Simulation summary

Calculations on Ra$_3$Er$_4$O$_9$ (space group R$\bar{3}$, no. 148) with DFT-HSE06 (remark: 4f levels left out) yield a calculated bandgap energy of 4.67 eV.

Calculations on Li2SnSe3 (space group P6322) with DFT-HSE06 yield a calculated bandgap energy of 0.00 eV.

Calculations on Li$_3$AlGeO$_5$ (space group Cm, no. 8) with DFT-HSE06 yield a calculated bandgap energy of 5.89 eV.

With DFT-HSE06, we obtain for NaAg2PS4 (space group I222) a calculated bandgap energy of 1.60 eV.

Calculations on YPt$_2$Al (space group Fm$\bar{3}$m, no. 225) with DFT-r2SCAN yield a calculated bandgap energy of 0.00 eV.

Calculations on KBiSI2 (space group P21/m) with DFT-r2SCAN yield a calculated bandgap energy of 1.67 eV.

Calculations on ZrTaRu2Sb2 (space group I-42d) with DFT-PBE yield a calculated bandgap energy of 0.00 eV.

Calculations on cubic perovskite cesium cadmium fluoride with DD-r2SCANH with spin-orbit coupling yield a calculated bandgap energy of 8.25 eV.

Calculations on InGaTe$_2$ (space group C2/m, no. 12) with DD-r2SCANH with spin-orbit coupling yield a calculated bandgap energy of 1.11 eV.

Calculations on Na$_4$FeOF$_4$ (space group I4/mmm, no. 139) with DFT-r2SCAN yield a calculated bandgap energy of 0.64 eV.

Calculations on CuFeO$_2$ (space group I$\bar{4}$2d, no. 122) with r2SCAN+U yield a calculated bandgap energy of 0.31 eV. In experiments on CuFeO2 (R-3m), the band gap is 1.5 eV (p-type).

Calculations on YAlCl6 (space group P312) with DFT-HSE06 yield a calculated bandgap energy of 5.70 eV.

Calculations on rhombohedral Sb$_2$Se$_3$ (space group R$\bar{3}$m, no. 166) with DFT-r2SCAN yield a calculated bandgap energy of 0.40 eV. In the lab, Sb2Se3 (phase not stated) shows a band gap of 1.2 eV (direct, approximate value).

Calculations on MnF$_2$ (space group Pmn2$_1$, no. 31) with r2SCAN+U yield a calculated bandgap energy of 3.91 eV. Experimentally, MnF2 (rutile, P42/mnm) has a band gap of 9.0 eV.

With HSE06+D3, we obtain for SrPbI$_2$F$_2$ (space group P4/nmm, no. 129) a calculated bandgap energy of 2.95 eV.

With DFT-r2SCAN, we obtain for KBaMn$_2$Bi$_3$ (space group I4/mmm, no. 139) a calculated bandgap energy of 0.00 eV.